gas-phase dissociative ionization e⁻ + GeH3(iPr) → GeH2(iPr) + H⁺ + 2 e⁻
functional: B2GP-PLYP-D3(BJ)//ωB97X-D3(BJ)
remark: not checked against measurements
thermodynamic threshold (T = 0 K): 17.10 eV